Task: estimate the HISS+SOC result for Pt4AgPdGe2 [Cm] (remark: doubtful: it includes the strain energy of another functional's geometry).
Answer: energy of mixing from Pt2PdGe and Pt2AgGe in the C2/m structure 4.569 meV/atom